Calculations on Fe2AlO2(BO3) (Pbam) with r²SCAN+U yield an electron occupation of the 3d subshell per iron atom of 6.2, an iron 3d band centre (filled states only, valence band top at zero) of -3.93 eV, an electron occupation of the 3p subshell per aluminum atom of 0.7, an aluminum 3p band centre (filled states only, valence band top at zero) of -6.47 eV, an electron occupation of the 2p subshell per boron atom of 1.0 and a boron 2p band centre (filled states only, valence band top at zero) of -7.14 eV.
With DFT-r2SCAN, we obtain for Ir9In5B4 (P-62m) an electron occupation of the 2p subshell per boron atom of 2.5 and a band center ε_2p − EF of occupied B states of -5.08 eV.
With r²SCAN+rVV10, we obtain for C17H14CuN3S (P-1) an electron occupation of the 2p subshell per nitrogen atom of 3.5, a nitrogen 2p band centre (filled states only, valence band top at zero) of -4.94 eV, an electron occupation of the 1s subshell per hydrogen atom of 0.7, a hydrogen 1s band centre (filled states only, valence band top at zero) of -6.66 eV, an electron occupation of the 3d subshell per copper atom of 9.7 and a copper 3d band centre (filled states only, valence band top at zero) of -1.38 eV.
With DFT-r2SCAN, we obtain for Hf2ZrCo (Cmcm) an electron occupation of the 5d subshell per hafnium atom of 3.1, a band center ε_5d − EF of occupied Hf states of -1.84 eV, an electron occupation of the 4d subshell per zirconium atom of 3.1, a band center ε_4d − EF of occupied Zr states of -1.65 eV, an electron occupation of the 3d subshell per cobalt atom of 7.8 and a band center ε_3d − EF of occupied Co states of -2.24 eV.
Calculations on C7H5NO5Sr (P-1) with r²SCAN+rVV10 yield an electron occupation of the 1s subshell per hydrogen atom of 0.6 and a hydrogen 1s band centre (filled states only, valence band top at zero) of -5.87 eV.
With DFT-r2SCAN, we obtain for Sc4Ir5In (P4/mmm) an electron occupation of the 3d subshell per scandium atom of 1.9, a band center ε_3d − EF of occupied Sc states of -3.10 eV, an electron occupation of the 5d subshell per iridium atom of 8.1, a band center ε_5d − EF of occupied Ir states of -3.13 eV, an electron occupation of the 5s subshell per indium atom of 1.0 and a band center ε_5s − EF of occupied In states of -7.33 eV.
With r²SCAN+rVV10, we obtain for La9CSb5O4 (P4/n) an electron occupation of the 5d subshell per lanthanum atom of 1.7, a band center ε_5d − EF of occupied La states of -2.93 eV, an electron occupation of the 4f subshell per lanthanum atom of 0.2, a band center ε_4f − EF of occupied La states of -2.44 eV, an electron occupation of the 2p subshell per carbon atom of 3.0 and a band center ε_2p − EF of occupied C states of -1.14 eV.
With r²SCAN+U, we obtain for FeMoO4F (C2/c) an electron occupation of the 2p subshell per fluorine atom of 5.7 and a fluorine 2p band centre (filled states only, valence band top at zero) of -2.89 eV.
With DFT-r2SCAN, we obtain for Sr2Mg12Al7 (P-3) an electron occupation of the 3p subshell per aluminum atom of 3.4 and a band center ε_3p − EF of occupied Al states of -2.16 eV.
With DFT-r2SCAN, we obtain for skutterudite iridium triantimonide an electron occupation of the 5d subshell per iridium atom of 8.1, an iridium 5d band centre (filled states only, valence band top at zero) of -3.43 eV, an electron occupation of the 5s subshell per antimony atom of 1.7, an antimony 5s band centre (filled states only, valence band top at zero) of -9.88 eV, an electron occupation of the 5p subshell per antimony atom of 3.2 and an antimony 5p band centre (filled states only, valence band top at zero) of -3.65 eV.
With r²SCAN+U, we obtain for AlCrTiO6 (P42nm) an electron occupation of the 2p subshell per oxygen atom of 4.9 and a band center ε_2p − EF of occupied O states of -3.35 eV.
Calculations on Zr5Ga2Sn2 (Cmce) with DFT-r2SCAN yield an electron occupation of the 4d subshell per zirconium atom of 3.0, a band center ε_4d − EF of occupied Zr states of -1.59 eV, an electron occupation of the 4s subshell per gallium atom of 1.1, a band center ε_4s − EF of occupied Ga states of -6.56 eV, an electron occupation of the 4p subshell per gallium atom of 2.4 and a band center ε_4p − EF of occupied Ga states of -2.09 eV.
Calculations on CsCu3O2 (P-3m1) with DFT-r2SCAN yield an electron occupation of the 5p subshell per cesium atom of 6.0, a cesium 5p band centre (filled states only, valence band top at zero) of -8.85 eV, an electron occupation of the 3d subshell per copper atom of 9.6, a copper 3d band centre (filled states only, valence band top at zero) of -2.32 eV, an electron occupation of the 2p subshell per oxygen atom of 5.1 and an oxygen 2p band centre (filled states only, valence band top at zero) of -4.78 eV.
Calculations on MnFe2Ga3 (Cmmm) with DFT-r2SCAN yield an electron occupation of the 4p subshell per gallium atom of 2.5 and a band center ε_4p − EF of occupied Ga states of -4.23 eV.
Calculations on ZrIn2 (I41/amd) with DFT-r2SCAN yield an electron occupation of the 4d subshell per zirconium atom of 3.2, a band center ε_4d − EF of occupied Zr states of -1.97 eV, an electron occupation of the 5s subshell per indium atom of 1.0, a band center ε_5s − EF of occupied In states of -6.11 eV, an electron occupation of the 5p subshell per indium atom of 2.1 and a band center ε_5p − EF of occupied In states of -3.42 eV.
With DFT-r2SCAN, we obtain for FeNi12Rh5 (Cmmm) an electron occupation of the 3d subshell per iron atom of 6.5, a band center ε_3d − EF of occupied Fe states of -3.49 eV, an electron occupation of the 3d subshell per nickel atom of 8.8, a band center ε_3d − EF of occupied Ni states of -2.27 eV, an electron occupation of the 4d subshell per rhodium atom of 8.3 and a band center ε_4d − EF of occupied Rh states of -3.13 eV.
With r²SCAN+rVV10, we obtain for Y8BTe4Se3 (R-3m) an electron occupation of the 4d subshell per yttrium atom of 2.1, a band center ε_4d − EF of occupied Y states of -3.26 eV, an electron occupation of the 2p subshell per boron atom of 2.7, a band center ε_2p − EF of occupied B states of -1.61 eV, an electron occupation of the 5s subshell per tellurium atom of 1.6 and a band center ε_5s − EF of occupied Te states of -12.43 eV.
With DFT-r2SCAN, we obtain for Pt5Cu2Ga (Pbam) an electron occupation of the 4p subshell per gallium atom of 2.3 and a band center ε_4p − EF of occupied Ga states of -4.78 eV.
Calculations on C8H18N4O4 (P21/c) with r²SCAN+rVV10 yield an electron occupation of the 2p subshell per nitrogen atom of 2.6 and a nitrogen 2p band centre (filled states only, valence band top at zero) of -5.48 eV.
Calculations on CuGaAl6 (P4/mmm) with DFT-r2SCAN yield an electron occupation of the 3p subshell per aluminum atom of 2.1 and a band center ε_3p − EF of occupied Al states of -4.65 eV.
With DFT-r2SCAN, we obtain for CoPa2ZrS5 (Cmc21) an electron occupation of the 3d subshell per cobalt atom of 7.9, a band center ε_3d − EF of occupied Co states of -1.93 eV, an electron occupation of the 6d subshell per protactinium atom of 2.6, an electron occupation of the 5f subshell per protactinium atom of 1.9, a band center ε_5f − EF of occupied Pa states of -1.58 eV and an electron occupation of the 4d subshell per zirconium atom of 3.0.
Calculations on TiCoIrGe (I-4m2) with DFT-r2SCAN yield an electron occupation of the 3d subshell per titanium atom of 2.9, a band center ε_3d − EF of occupied Ti states of -3.04 eV, an electron occupation of the 3d subshell per cobalt atom of 8.0, a band center ε_3d − EF of occupied Co states of -1.91 eV, an electron occupation of the 5d subshell per iridium atom of 8.0 and a band center ε_5d − EF of occupied Ir states of -3.88 eV.
Calculations on C8H9N3O3 (P21) with r²SCAN+rVV10 yield an electron occupation of the 2p subshell per nitrogen atom of 3.1 and a nitrogen 2p band centre (filled states only, valence band top at zero) of -5.94 eV.
Calculations on HfRhPt (P63/mmc) with DFT-r2SCAN yield an electron occupation of the 5d subshell per hafnium atom of 2.8, a band center ε_5d − EF of occupied Hf states of -3.46 eV, an electron occupation of the 4d subshell per rhodium atom of 8.4, a band center ε_4d − EF of occupied Rh states of -2.80 eV, an electron occupation of the 5d subshell per platinum atom of 8.9 and a band center ε_5d − EF of occupied Pt states of -3.79 eV.
With r²SCAN+rVV10, we obtain for KScTeSe (R3m) an electron occupation of the 3p subshell per potassium atom of 6.0, a potassium 3p band centre (filled states only, valence band top at zero) of -14.20 eV, an electron occupation of the 3d subshell per scandium atom of 1.6, an electron occupation of the 5s subshell per tellurium atom of 1.8, a tellurium 5s band centre (filled states only, valence band top at zero) of -10.46 eV and an electron occupation of the 5p subshell per tellurium atom of 4.9.
Calculations on CuMnSn2Te5 (Cmc21) with r²SCAN+rVV10 yield an electron occupation of the 5p subshell per tin atom of 2.0, an electron occupation of the 5s subshell per tellurium atom of 1.8, a band center ε_5s − EF of occupied Te states of -11.26 eV, an electron occupation of the 5p subshell per tellurium atom of 4.4 and a band center ε_5p − EF of occupied Te states of -2.76 eV.
Calculations on TeSe3O (P1) with r²SCAN+rVV10 yield an electron occupation of the 2p subshell per oxygen atom of 4.9 and an oxygen 2p band centre (filled states only, valence band top at zero) of -3.58 eV.
With DFT-r2SCAN, we obtain for CsMgCl3·6H2O (C2/c) an electron occupation of the 3p subshell per chlorine atom of 5.7 and a chlorine 3p band centre (filled states only, valence band top at zero) of -0.44 eV.
Calculations on beta′-arsenic telluride (P21/m) with r²SCAN+rVV10 yield an electron occupation of the 5p subshell per tellurium atom of 4.1 and a tellurium 5p band centre (filled states only, valence band top at zero) of -2.77 eV.
With DFT-r2SCAN, we obtain for LaGaF (R-3m) an electron occupation of the 5d subshell per lanthanum atom of 1.6, a lanthanum 5d band centre (filled states only, valence band top at zero) of -2.81 eV, an electron occupation of the 4f subshell per lanthanum atom of 0.2, a lanthanum 4f band centre (filled states only, valence band top at zero) of -2.20 eV, an electron occupation of the 4s subshell per gallium atom of 1.0 and a gallium 4s band centre (filled states only, valence band top at zero) of -6.27 eV.
With DFT-r2SCAN, we obtain for Bi2AmO4I (P4/mmm) an electron occupation of the 6s subshell per bismuth atom of 1.7, a bismuth 6s band centre (filled states only, valence band top at zero) of -10.08 eV, an electron occupation of the 6p subshell per bismuth atom of 1.5, a bismuth 6p band centre (filled states only, valence band top at zero) of -5.11 eV, an electron occupation of the 6d subshell per americium atom of 1.1 and an americium 6d band centre (filled states only, valence band top at zero) of -4.73 eV.
With DFT-r2SCAN, we obtain for Cs3BaCa2H9 (P-3m1) an electron occupation of the 5p subshell per cesium atom of 6.0, a cesium 5p band centre (filled states only, valence band top at zero) of -7.70 eV, an electron occupation of the 5p subshell per barium atom of 6.0, a barium 5p band centre (filled states only, valence band top at zero) of -11.74 eV, an electron occupation of the 1s subshell per hydrogen atom of 1.7 and a hydrogen 1s band centre (filled states only, valence band top at zero) of -0.66 eV.